Computed values

compound & system & functional & remark & result \\
\hline
amorphous phase of InGaZnO4 (270 K/ps quench) & H atom (neighbours In at 1.88 Å (which has 4 O), In at 2.07 Å (3 O); nearest O at 2.62 and 2.68 Å) at an O vacancy holding one H (charge -1; as H on metal; the missing O was bonded to 2 In and 1 Zn; nearest metals In at 1.9 Å, In at 2.0 Å, In at 2.6 Å, Ga at 3.2 Å and Ga at 3.3 Å) & LAK on r2SCAN geometries & such values missed their lab check, which had only other elements; a learned potential made the glass; metals trap two of the electrons, and in HSE06 such forms are almost never as stable as charge +1; includes a lasting rearrangement of the glass & C_Q(²H) 0.054 MHz; asymmetry η_Q of the quadrupole coupling tensor 0.23 \\
Sc-doped, O-deficient Pca2_1 HfO2 with Sc on 6.25% of cation sites and O vacancies on 1.56% (charge-compensating) plus 3.12% (uncompensated) of the O sites & stress-free, one quasi-random Hf30Sc2O61 cell, uniform polarization reversal with oxygen crossing the cation planes, through Pbcm & DFT-PBEsol & the same calculation in r2SCAN+rVV10 missed its lab check; real films switch at far lower fields & intrinsic coercive field from max. dE/dP along the path, forward switching 17.6 MV/cm; theoretical intrinsic coercivity from the steepest slope of the polarization-reversal path, backward 17.1 MV/cm \\
interstitial H in an amorphous SiO2 stack with Ru(0001) electrodes on both sides and 1.1 extra O per nm² & 3.2 Å inside the electrode from interface 2, 10.5×10¹³ per cm² & LAK & one site in one model; not checked against measurements & E_form (E_F = electrode Fermi level, μ referenced to molecular H2) 0.35 eV \\
the gas-phase dissociative ionization e⁻ + ZrCpBr → ZrBr + Cp⁺ + 2 e⁻ & - & r2SCAN-D4//ωB97X-D3(BJ) & not checked against measurements; a ground state's spin is unsure & thermochemical onset at 0 K 12.96 eV \\